DFT results

V3Co [Pm-3n, No. 223] by r2SCAN+rVV10 => ρ 7.21 g cm⁻³, formation energy with respect to competing phases -54 meV/atom, cohesive energy (E_coh) 5.11 eV per atom, density of states at the Fermi level 0.50 per eV per atom
CdI2-type silicon disulfide, temperature: 300, bands: hse06, carriers: holes, doping: 19 by AMSET without the carriers' screening of phonons (r2SCAN's bands fitted to HSE06's, without spin-orbit coupling) => S (AMSET, p = 10¹⁹ cm⁻³, T = 300 K) 460 μV K⁻¹, peak thermoelectric power factor (PF) for holes calculated with AMSET at room temperature 40.8 μW/(cm K²), peak thermoelectric power factor (PF) for holes along the most favorable axis calculated with AMSET at room temperature 47.1 μW/(cm K²), p-type power factor anisotropy at room temperature (AMSET, best-axis peak over worst-axis value at the same doping) 1.7, peak p-type ZT at room temperature with an assumed lattice thermal conductivity 0.83
DyGaO3 (dysprosium orthogallate) [Pnma, No. 62] by r2SCAN+rVV10 (remark: without LO-TO splitting) => maximum zone-center phonon frequency (no LO-TO splitting) 681 1/cm
Tl2CdGeTe4 [I-42m, No. 121] by HSEsol => magnetization M 0.00 μ_B/atom
Ga2AlAs3 [I-4m2, No. 119] by r2SCAN => volume 22.8 Å³ per atom
Mg2Si (magnesium silicide) [Fm-3m, No. 225] by r2SCAN, Reuss's bound at 300 K => bulk modulus (Reuss bound) at room temperature calculated with r²SCAN 55.3 GPa [experiment: bulk modulus 57 GPa]
Ca2ZrO4(101) [Pbam, No. 55] by r2SCAN => specific surface energy 1.21 J m-2
Ba3Sc2O6(001) [I4/mmm, No. 139] by r2SCAN => VBM depth below vacuum 4.01 eV